r2SCAN+rVV10 with HSE06 band edges gives P63/mmc Co(10-11) on Aea2 Si2CN4(100) (remark: this method failed a lab check: a barrier's change between two metals on one substrate) an electron barrier of 3.23 eV and a hole barrier of 2.53 eV.

r2SCAN+rVV10 with HSE06 band edges gives TiN(100)/BeS(100) (remark: this method failed a lab check: a barrier's change between two metals on one substrate) an electron barrier of 1.87 eV and a hole barrier of 2.21 eV.

r2SCAN+rVV10 with HSE06 band edges gives monolayer HfSe2 on Y(0001) (remark: the sheet didn't stay whole; this method failed a lab check: a barrier's change between two contacts, against spectra) an electron barrier of 0.153 eV and a hole barrier of 0.983 eV.

r2SCAN+rVV10 with HSE06 band edges gives ScPt(110)/BeSe(110) (remark: this method failed a lab check: a barrier's change between two metals on one substrate) an electron barrier of 1.07 eV and a hole barrier of 2.26 eV.

r2SCAN+rVV10 with HSE06 band edges gives TiB2(0001)/hexagonal CdS(0001)A, lattice match 3 (remark: this method failed a lab check: a barrier's change between two metals on one substrate) an electron barrier of -0.0470 eV and a hole barrier of 2.24 eV.

r2SCAN+rVV10 with HSE06 band edges predicts that monolayer BiOBr on Ru(11-20) (remark: this method failed a lab check: a barrier's change between two contacts, against spectra) has an electron barrier of -0.475 eV and a hole barrier of 3.59 eV.

r2SCAN+rVV10 with HSE06 band edges predicts that ScPd3(100)/Rb2PaF7(11-1) (remark: this method failed a lab check: a barrier's change between two metals on one substrate) has an electron barrier of 0.384 eV and a hole barrier of 5.54 eV.

r2SCAN+rVV10 with HSE06 band edges predicts that Pnma Ni2Si(001) on P4/nmm SrTiN2(001) (remark: this method failed a lab check: a barrier's change between two metals on one substrate) has an electron barrier of 0.164 eV and a hole barrier of 1.75 eV.

r2SCAN+rVV10 with HSE06 band edges predicts that Ag(111)/AlNbO4(110) (remark: this method failed a lab check: a barrier's change between two metals on one substrate) has an electron barrier of 1.24 eV and a hole barrier of 3.87 eV.

r2SCAN+rVV10 with HSE06 band edges gives Pm-3m LaMg(110) on F-43m GaP(110) (remark: this method failed a lab check: a barrier's change between two metals on one substrate) an electron barrier of 1.03 eV and a hole barrier of 1.18 eV.

r2SCAN+rVV10 with HSE06 band edges gives ML MoSe2 supported on VSe2 (remark: this method failed a lab check: a barrier's change between two contacts, against spectra) an electron barrier of 1.21 eV and a hole barrier of 0.591 eV.

r2SCAN+rVV10 with HSE06 band edges predicts that bcc W(110)/La2Hf2O7(110) (remark: this method failed a lab check: a barrier's change between two metals on one substrate) has an electron barrier of 2.29 eV and a hole barrier of 3.61 eV.

r2SCAN with HSE06 band edges gives AlGaSb2(001) with a Tl overlayer (remark: this method failed a lab check: a barrier's change between two contacts on one III–V crystal; this method failed a lab check: a barrier's change between two nitrides or other such compounds on Si or Ge) an electron barrier of 0.653 eV and a hole barrier of 0.195 eV.

r2SCAN+rVV10 with HSE06 band edges gives TiSb2(101)/AgInO2(01-12) (remark: this method failed a lab check: a barrier's change between two metals on one substrate) an electron barrier of -0.203 eV and a hole barrier of 1.82 eV.

r2SCAN+rVV10 with HSE06 band edges gives P6/mmm LaGa2(10-11) on I-42d CuAlTe2(110) (remark: this method failed a lab check: a barrier's change between two metals on one substrate) an electron barrier of 1.58 eV and a hole barrier of 0.534 eV.

r2SCAN+rVV10 with HSE06 band edges predicts that Au(100)/ZnSb2O6(100) (remark: this method failed a lab check: a barrier's change between two metals on one substrate) has an electron barrier of -0.0564 eV and a hole barrier of 2.87 eV.

r2SCAN+rVV10 with HSE06 band edges predicts that Fm-3m Au(111) on Fd-3m ZnCr2O4(111), fit 3 (remark: this method failed a lab check: a barrier's change between two metals on one substrate) has an electron barrier of 2.64 eV and a hole barrier of 1.61 eV.

r2SCAN+rVV10 with HSE06 band edges gives Fddd TiSi2(010) on I4/mmm Nd2O2Te(103), fit 2 (remark: this method failed a lab check: a barrier's change between two metals on one substrate; 4f levels left out) an electron barrier of 0.834 eV and a hole barrier of 1.34 eV.

r2SCAN+rVV10 with HSE06 band edges predicts that P63/mmc Dy(10-10) on Fddd SrN6(001) (remark: this method failed a lab check: a barrier's change between two metals on one substrate; 4f levels left out) has an electron barrier of 0.379 eV and a hole barrier of 4.53 eV.

r2SCAN+rVV10 with HSE06 band edges predicts that Fd-3m LaRh2(110) on Ibam Ba2ZnBi2(011) (remark: this method failed a lab check: a barrier's change between two metals on one substrate) has an electron barrier of 0.432 eV and a hole barrier of -0.400 eV.

r2SCAN+rVV10 with HSE06 band edges gives I4/mcm CuAl2(211) on Fm-3m LaP(100) (remark: this method failed a lab check: a barrier's change between two metals on one substrate) an electron barrier of -0.371 eV and a hole barrier of 0.446 eV.

r2SCAN+rVV10 with HSE06 band edges predicts that FeCo(110)/SrCN2(01-12) (remark: this method failed a lab check: a barrier's change between two metals on one substrate) has an electron barrier of 1.78 eV and a hole barrier of 2.62 eV.

r2SCAN+rVV10 with HSE06 band edges predicts that AuSn4(010)/YNiSb(110), lattice match 2 (remark: this method failed a lab check: a barrier's change between two metals on one substrate) has an electron barrier of 0.240 eV and a hole barrier of 0.161 eV.

r2SCAN+rVV10 with HSE06 band edges gives Mo5Ge3(100)/Sr2Si(100), lattice match 2 (remark: this method failed a lab check: a barrier's change between two metals on one substrate) an electron barrier of 0.488 eV and a hole barrier of 0.304 eV.